WHfSe₃Te (space group P3m1, trigonal) / rVV10 / elastic stiffness constant C33: 54.59 GPa / elastic stiffness constant C44: 8.92 GPa / ν (Hill average): 0.342
aluminum cobalt boride AlCoB (space group P4/nmm, tetragonal) / DFT (PBEsol) / elastic stiffness constant C33: 369.0 GPa / elastic stiffness constant C44: 128.4 GPa / free-carrier plasma energy averaged over all directions: 5.239 eV / intraband plasma energy for polarisation parallel to the basal plane: 5.378 eV / bare c-axis plasma frequency ωp,c: 4.950 eV / ⟨ρλ⟩ (orientational average): 10.34 10⁻¹⁶ Ω m²
strontium iridium arsenide SrIr₂As₂ (space group I4/mmm, tetragonal) / r2SCAN meta-GGA / elastic stiffness constant C33: 110.9 GPa / elastic stiffness constant C44: 4.22 GPa / ν (Hill average): 0.382
vanadium telluride V₃Te₂ (space group I4/mmm, tetragonal) / DFT-LDA / elastic stiffness constant C33: 69.11 GPa / elastic stiffness constant C44: 10.46 GPa / ν (Hill average): 0.303
barium titanium tin oxide Ba₃Ti₂SnO₉ (space group P3̄m1, trigonal) / DFT (PBEsol) / elastic stiffness constant C33: 319.7 GPa / elastic stiffness constant C44: 104.6 GPa / ν (Hill average): 0.239 / aggregate compressional wave velocity VP: 6.912 km s⁻¹ / polycrystalline transverse sound velocity: 4.050 km s⁻¹ / Debye temperature (elastic): 568.7 K
rubidium strontium rhodium fluoride RbSrRhF₆ (space group P312, trigonal) / DFT (PBEsol) / elastic stiffness constant C33: 56.69 GPa / elastic stiffness constant C44: 26.95 GPa / ν (Hill average): 0.347 / aggregate compressional wave velocity VP: 4.280 km s⁻¹ / polycrystalline transverse sound velocity: 2.070 km s⁻¹ / Debye temperature (elastic): 269.2 K
MgLu2HfO6 (space group R-3) / r2SCAN meta-GGA / elastic stiffness constant C33: 144.9 GPa / elastic stiffness constant C44: 51.96 GPa / ν (Hill average): 0.249 / aggregate compressional wave velocity VP: 5.157 km s⁻¹ / polycrystalline transverse sound velocity: 2.982 km s⁻¹ / Debye temperature (elastic): 425.9 K
intermetallic Sc₂ZrAg₃ (space group P4/mmm, tetragonal) / DFT (PBEsol) / elastic stiffness constant C33: 122.3 GPa / elastic stiffness constant C44: 46.22 GPa / free-carrier plasma energy averaged over all directions: 4.373 eV / intraband plasma energy for polarisation parallel to the basal plane: 4.596 eV / bare c-axis plasma frequency ωp,c: 3.890 eV / ⟨ρλ⟩ (orientational average): 10.19 10⁻¹⁶ Ω m²
titanium tantalum germanide Ti₃TaGe₂ (space group P3̄m1, trigonal) / DFT (PBEsol) / elastic stiffness constant C33: 274.9 GPa / elastic stiffness constant C44: 63.61 GPa / free-carrier plasma energy averaged over all directions: 3.156 eV / intraband plasma energy for polarisation parallel to the basal plane: 2.500 eV / bare c-axis plasma frequency ωp,c: 4.169 eV / ⟨ρλ⟩ (orientational average): 16.83 10⁻¹⁶ Ω m²
zirconium tungsten molybdenum carbide ZrW₂Mo₂C₅ (space group P3m1, trigonal) / DFT (PBEsol) / elastic stiffness constant C33: 838.5 GPa / elastic stiffness constant C44: 173.3 GPa / ν (Hill average): 0.250 / aggregate compressional wave velocity VP: 7.413 km s⁻¹ / polycrystalline transverse sound velocity: 4.279 km s⁻¹ / Debye temperature (elastic): 642.0 K
lead cadmium tin telluride PbCdSnTe₃ (space group P3m1, trigonal) / DFT (PBEsol) / elastic stiffness constant C33: 65.35 GPa / elastic stiffness constant C44: 24.23 GPa / ν (Hill average): 0.322 / aggregate compressional wave velocity VP: 3.172 km s⁻¹ / polycrystalline transverse sound velocity: 1.624 km s⁻¹ / Debye temperature (elastic): 173.5 K
Ir5Pt3 (space group P4/mmm) / DFT (PBEsol) / elastic stiffness constant C33: 489.7 GPa / elastic stiffness constant C44: 184.6 GPa / ν (Hill average): 0.299 / aggregate compressional wave velocity VP: 4.998 km s⁻¹ / polycrystalline transverse sound velocity: 2.678 km s⁻¹ / Debye temperature (elastic): 365.8 K
Pb₂Sb₂STe₄ (space group R3m, rhombohedral) / rVV10 / elastic stiffness constant C33: 42.75 GPa / elastic stiffness constant C44: 4.42 GPa / ν (Hill average): 0.375 / reciprocal of the direction-averaged inverse hole effective mass: 0.294 m₀
scandium hafnium nitride ScHf₄N₄ (space group I4/m, tetragonal) / DFT (PBEsol) / elastic stiffness constant C33: 506.6 GPa / elastic stiffness constant C44: 127.2 GPa / ν (Hill average): 0.238 / aggregate compressional wave velocity VP: 5.895 km s⁻¹ / polycrystalline transverse sound velocity: 3.458 km s⁻¹ / Debye temperature (elastic): 489.6 K
intermetallic SrPdCu₄ (space group P6̄m2, hexagonal) / DFT (PBEsol) / elastic stiffness constant C33: 203.9 GPa / elastic stiffness constant C44: 47.43 GPa / free-carrier plasma energy averaged over all directions: 4.654 eV / intraband plasma energy for polarisation parallel to the basal plane: 4.620 eV / bare c-axis plasma frequency ωp,c: 4.721 eV / ⟨ρλ⟩ (orientational average): 16.59 10⁻¹⁶ Ω m²
HfNbSn (space group I4/mmm) / N12 / elastic stiffness constant C33: 255.1 GPa / elastic stiffness constant C44: 56.58 GPa / ν (Hill average): 0.353
Al₈P₄As₃Sb (space group P3m1, trigonal) / DFT (PBEsol) / elastic stiffness constant C33: 153.2 GPa / elastic stiffness constant C44: 31.05 GPa / ν (Hill average): 0.280 / empirically estimated Vickers hardness: 5.883 GPa / aggregate compressional wave velocity VP: 6.318 km s⁻¹ / polycrystalline transverse sound velocity: 3.493 km s⁻¹
intermetallic La₅YAu₄Hg₂ (space group I4mm, tetragonal) / DFT (PBEsol) / elastic stiffness constant C33: 89.24 GPa / elastic stiffness constant C44: 21.32 GPa / ν (Hill average): 0.375 / aggregate compressional wave velocity VP: 3.030 km s⁻¹ / polycrystalline transverse sound velocity: 1.354 km s⁻¹ / Debye temperature (elastic): 153.6 K
Hf₄AsGaN₂ (space group P6̄m2, hexagonal) / DFT (PBEsol) / elastic stiffness constant C33: 305.0 GPa / elastic stiffness constant C44: 140.2 GPa / ν (Hill average): 0.246 / aggregate compressional wave velocity VP: 5.121 km s⁻¹ / polycrystalline transverse sound velocity: 2.971 km s⁻¹ / Debye temperature (elastic): 397.6 K
Hf₄CN₃ (space group P4/mmm, tetragonal) / DFT (PBEsol) / elastic stiffness constant C33: 609.7 GPa / elastic stiffness constant C44: 145.3 GPa / ν (Hill average): 0.230 / aggregate compressional wave velocity VP: 6.133 km s⁻¹ / polycrystalline transverse sound velocity: 3.631 km s⁻¹ / Debye temperature (elastic): 528.7 K
barium cadmium selenide BaCdSe₂ (space group P6₃/mmc, hexagonal) / SG4 / elastic stiffness constant C33: 85.87 GPa / elastic stiffness constant C44: 20.15 GPa / ν (Hill average): 0.343 / aggregate compressional wave velocity VP: 3.517 km s⁻¹ / polycrystalline transverse sound velocity: 1.718 km s⁻¹ / Debye temperature (elastic): 189.9 K
rubidium aluminum oxide RbAlO₂ (space group I4̄2d, tetragonal) / DFT (PBEsol) / elastic stiffness constant C33: 86.51 GPa / elastic stiffness constant C44: 25.73 GPa / ν (Hill average): 0.317 / aggregate compressional wave velocity VP: 5.382 km s⁻¹ / polycrystalline transverse sound velocity: 2.784 km s⁻¹ / Debye temperature (elastic): 373.4 K
V₄GaSiC₂ (space group P6̄m2, hexagonal) / DFT (PBEsol) / elastic stiffness constant C33: 341.8 GPa / elastic stiffness constant C44: 176.2 GPa / ν (Hill average): 0.231 / aggregate compressional wave velocity VP: 8.023 km s⁻¹ / polycrystalline transverse sound velocity: 4.746 km s⁻¹ / Debye temperature (elastic): 697.5 K
yttrium lithium sulfide Y₅LiS₈ (space group I4̄, tetragonal) / DFT (PBEsol) / elastic stiffness constant C33: 160.2 GPa / elastic stiffness constant C44: 39.41 GPa / ω_max(Γ) of the simulation cell: 315.5 cm⁻¹ / ν (Hill average): 0.264 / aggregate compressional wave velocity VP: 5.689 km s⁻¹ / polycrystalline transverse sound velocity: 3.223 km s⁻¹
intermetallic Ta₂W₂Mo (space group I4mm, tetragonal) / DFT (PBEsol) / elastic stiffness constant C33: 440.2 GPa / elastic stiffness constant C44: 99.06 GPa / free-carrier plasma energy averaged over all directions: 7.207 eV / intraband plasma energy for polarisation parallel to the basal plane: 7.529 eV / bare c-axis plasma frequency ωp,c: 6.516 eV / ⟨ρλ⟩ (orientational average): 8.190 10⁻¹⁶ Ω m²
NbMoCu6 (space group P4/mmm) / DFT (PBEsol) / elastic stiffness constant C33: 214.6 GPa / elastic stiffness constant C44: 119.9 GPa / ν (Hill average): 0.362 / aggregate compressional wave velocity VP: 5.380 km s⁻¹ / polycrystalline transverse sound velocity: 2.501 km s⁻¹ / Debye temperature (elastic): 359.8 K
ZrCuGeSi (space group P4/nmm, tetragonal) / HSE06 hybrid DFT / elastic stiffness constant C33: 196.8 GPa / elastic stiffness constant C44: 107.9 GPa / ν (Hill average): 0.224 / aggregate compressional wave velocity VP: 6.118 km s⁻¹ / polycrystalline transverse sound velocity: 3.648 km s⁻¹ / Debye temperature (elastic): 477.4 K
HfZrTi2P2 (space group I4mm) / DFT (PBEsol) / elastic stiffness constant C33: 328.5 GPa / elastic stiffness constant C44: 96.47 GPa / ν (Hill average): 0.261 / aggregate compressional wave velocity VP: 6.265 km s⁻¹ / polycrystalline transverse sound velocity: 3.563 km s⁻¹ / Debye temperature (elastic): 469.7 K
HfVCS (space group P6̄m2, hexagonal) / DFT (PBEsol) / elastic stiffness constant C33: 369.1 GPa / elastic stiffness constant C44: 155.1 GPa / ν (Hill average): 0.227 / aggregate compressional wave velocity VP: 6.489 km s⁻¹ / polycrystalline transverse sound velocity: 3.857 km s⁻¹ / Debye temperature (elastic): 545.3 K
Sc2SeTe2 (space group R-3m) / optPBE-vdW / elastic stiffness constant C33: 34.91 GPa / elastic stiffness constant C44: 10.36 GPa / ν (Hill average): 0.228
calcium zinc gold nitride Ca₂ZnAuN (space group P4/mmm, tetragonal) / HSE06 hybrid DFT / elastic stiffness constant C33: 124.0 GPa / elastic stiffness constant C44: 34.19 GPa / ν (Hill average): 0.270 / aggregate compressional wave velocity VP: 4.279 km s⁻¹ / polycrystalline transverse sound velocity: 2.401 km s⁻¹ / Debye temperature (elastic): 296.7 K
titanium tin tantalum selenide TiSnTaSe₆ (space group P3m1, trigonal) / HSE06+D3(BJ) / elastic stiffness constant C33: 62.12 GPa / elastic stiffness constant C44: 19.54 GPa / ν (Hill average): 0.225